{"compound": "Fe2 Ge1 Hf1", "space_group": "Fm-3m", "method": "r²SCAN", "magnetization M [μ_B/atom]": 0.00}
{"compound": "Ag1 Mn1 S4 Ti1", "space_group": "Imma", "method": "r²SCAN", "magnetization M [μ_B/atom]": 0.57}
{"compound": "Cs2TlWCl6", "space_group": "Fm-3m", "method": "r2SCAN+U+rVV10", "magnetization M [μ_B/atom]": 0.00}
{"compound": "Ga3 Hf3 Ir1 Rh2", "space_group": "P-62m", "method": "r²SCAN", "magnetization M [μ_B/atom]": 0.00}
{"compound": "Pd1 Pt8 Ru2", "space_group": "C2/m", "method": "r²SCAN", "magnetization M [μ_B/atom]": 0.00}
{"compound": "Co2 Zn5 Zr4", "space_group": "P2/m", "method": "r²SCAN", "magnetization M [μ_B/atom]": 0.00}
{"compound": "I1 Mo3 S3", "space_group": "R-3", "method": "r²SCAN", "magnetization M [μ_B/atom]": 0.11}
{"compound": "C4H18Cl4CoN8O4", "space_group": "P21/c", "method": "r2SCAN+rVV10", "magnetization M [μ_B/atom]": 0.00}
{"compound": "Ra2YMoO6", "space_group": "Immm", "method": "r2SCAN+U", "magnetization M [μ_B/atom]": 0.00}
{"compound": "Bi1 Eu2 S4", "space_group": "Pnma", "method": "r²SCAN", "magnetization M [μ_B/atom]": 1.86}
{"compound": "Au1 Ca1 Co1 P1", "space_group": "P4/nmm", "method": "r²SCAN", "magnetization M [μ_B/atom]": 0.00}
{"compound": "Cl6 In1 K2 Np1", "space_group": "C2/m", "method": "r2SCAN+U", "magnetization M [μ_B/atom]": 0.40}
{"compound": "Al7 Mn3 Sc3 Si5", "space_group": "P63/mmc", "method": "r²SCAN", "magnetization M [μ_B/atom]": 0.00}
{"compound": "Sr8 Y1", "space_group": "I4/mmm", "method": "r²SCAN", "magnetization M [μ_B/atom]": 0.06}
{"compound": "Br8 Fe2 Ni1", "space_group": "C2/m", "method": "r2SCAN+U+rVV10", "magnetization M [μ_B/atom]": 0.00}
{"compound": "Bi1 Ir1 O6 Rh1", "space_group": "P42nm", "method": "r²SCAN", "magnetization M [μ_B/atom]": 0.00}
{"compound": "Mo1 Rh4 V3", "space_group": "Pmma", "method": "r²SCAN", "magnetization M [μ_B/atom]": 0.00}
{"compound": "Cs2 Fe1 Li2 O4", "space_group": "P-1", "method": "r2SCAN+U", "magnetization M [μ_B/atom]": 0.00}
{"compound": "Cl6 Np1 Tl2", "space_group": "P21/c", "method": "r2SCAN+rVV10", "magnetization M [μ_B/atom]": 0.33}
{"compound": "Rh2Pt8Zn", "space_group": "C2/m", "method": "r²SCAN", "magnetization M [μ_B/atom]": 0.15}
{"compound": "Au1 Co1 Se3 Sn1", "space_group": "Cmcm", "method": "r²SCAN", "magnetization M [μ_B/atom]": 0.00}
{"compound": "Cs1 Li1 P2 S8 U1", "space_group": "R-3c", "method": "r2SCAN+rVV10", "magnetization M [μ_B/atom]": 0.00}
{"compound": "Cr1 S2 Tl1", "space_group": "P21/m", "method": "r²SCAN", "magnetization M [μ_B/atom]": 0.00, "lab value": "Cr1 S2 Tl1 (phase not stated): saturation moment per atom 0.497 μB (powder, 3 K)"}
{"compound": "Fe1 Ge1 Hf1", "space_group": "I4/mmm", "method": "r²SCAN", "magnetization M [μ_B/atom]": 0.86}